| crystal | symmetry | system | method | remark | trap level E_t − E_v (+1/-1) [eV] | trap depth E_c − E_t (+1/-1) [eV] | trap level E_t − E_v (-1/-2) [eV] | trap depth E_c − E_t (-1/-2) [eV] | trap level E_t − E_v (-2/-3) [eV] | trap depth E_c − E_t (-2/-3) [eV] |
|---|---|---|---|---|---|---|---|---|---|---|
| GaAlSb2 | I-42d | Ga vacancy | r²SCAN+rVV10 with HSE06 band edges | further charges may be stable | 0.08 | 1.33 | 0.41 | 1.01 | 0.70 | 0.71 |